At the HSE06 with spin-orbit coupling where it matters, at 300 K level, ordered CdGeAs₁.₅P₀.₅ (C2) shows a hole density-of-states effective mass (HSE06) of 0.25 mₑ. At the HSE06 with spin-orbit coupling where it matters, at 300 K level, Zn₂InGaO₅ (P6₃/mmc) (carriers: holes) shows a hole density-of-states effective mass (HSE06) of 5.13 mₑ. According to HSE06 with spin-orbit coupling where it matters, at 300 K, Ag₂ZnGeTe₃Se (Cm) has a hole density-of-states effective mass (HSE06) of 0.31 mₑ. According to HSE06 with spin-orbit coupling where it matters, at 300 K, Hg₃BeS₄ (I4̄2m) has a hole density-of-states effective mass (HSE06) of 1.32 mₑ. According to HSE06 with spin-orbit coupling where it matters, at 300 K, hexagonal antiperovskite Ba₃SbN (P6₃/mmc) has a hole density-of-states effective mass (HSE06) of 0.29 mₑ. According to HSE06 with spin-orbit coupling where it matters, at 300 K, Ag2ZnGeTeS3 (Cm) has a hole density-of-states effective mass (HSE06) of 2.85 mₑ. At the HSE06 with spin-orbit coupling where it matters, at 300 K level, Ca₄P₂O (I4/mmm) shows a hole density-of-states effective mass (HSE06) of 0.98 mₑ. At the HSE06 with spin-orbit coupling where it matters, at 300 K level, Cd₃BeSe₄ (I4̄2m) shows a hole density-of-states effective mass (HSE06) of 0.64 mₑ. At the HSE06 with spin-orbit coupling where it matters, at 300 K level, silicon monotelluride (SiTe) (Cmc2₁) shows a hole density-of-states effective mass (HSE06) of 1.25 mₑ.